Calculated properties

According to transition-state theory on HSE06-D3(BJ)//r2SCAN+rVV10, the etch step (*Si)2(*SiF)Si• + SF6(g) → (*Si)2(*SiF)SiF + SF5(g) (the dangling bond taking F from SF6) on dimer-reconstructed Si(100)-(2×1) surface with each dimer atom capped by one F (1.18 nm² cell) (remark: this method missed its lab check on barriers; semilocal DFT tends to lower or remove radicals' barriers) has a log10 of the gas-surface reaction rate per open site in s⁻¹ at 1 Torr and 25 °C, gas phase as the initial state of -4.6, a log10 of the gas-surface reaction rate per open site in s⁻¹ at 1 Torr and 250 °C, gas phase as the initial state of -1.1, a log10 of the gas-surface reaction rate per open site in s⁻¹ at 1 Torr and 600 °C, gas phase as the initial state of 1.0, a log10 of the surface reaction rate constant in s⁻¹ at 25 °C, from the adsorbed state of 2.5, a log10 of the surface reaction rate constant in s⁻¹ at 250 °C, from the adsorbed state of 7.2 and a log10 of the surface reaction rate constant in s⁻¹ at 600 °C, from the adsorbed state of 9.8.
At the transition-state theory on RPBE//r2SCAN+rVV10 level, the reaction O-H* + HfCl4 → O-HfCl3* + HCl (first ligand exchange) on α-cristobalite SiO2(101) with 2.4 OSiMe3 and 2.4 OH per nm² (1.63 nm² cell) (remark: r2SCAN+rVV10 missed its lab check on barriers; the products lie above the transition state) shows a common logarithm of the barrier-crossing frequency per free site, in s⁻¹, from the gas at 1 Torr and 100 °C of -26.3, a common logarithm of the barrier-crossing frequency per free site, in s⁻¹, from the gas at 1 Torr and 200 °C of -20.7, a common logarithm of the barrier-crossing frequency per free site, in s⁻¹, from the gas at 1 Torr and 300 °C of -17.0 and a common logarithm of the barrier-crossing frequency per free site, in s⁻¹, from the gas at 1 Torr and 400 °C of -14.4.